First-principles data

Task: estimate the r²SCAN ΔSCF result for the metal atom (of those within 4 Å) whose 1s level changes most at interstitial H (charge +1) in amorphous InGaZnO4 of low density (5.24 g/cm³) (remark: not checked against measurements; a learned potential made the glass; some sites include a lasting rearrangement of the glass).
Answer: scatter (1σ) of the core-level In 3d binding-energy shift (over 6 sites where that is In) 0.26 eV and scatter (1σ) of the core-level Zn 2p binding-energy shift (over 14 sites where that is Zn) 0.28 eV

Q: What does LAK ΔSCF on r²SCAN geometries give for the nearest metal to an H on metal at an O vacancy holding one H (charge +1) in amorphous In-Ga oxide (In:Ga = 3:1) (remark: not checked against measurements; a learned potential made the glass; some sites include a lasting rearrangement of the glass)?
A: The scatter (1σ) of the core-level In 3d binding-energy shift (over 5 sites where that is In) is 0.11 eV.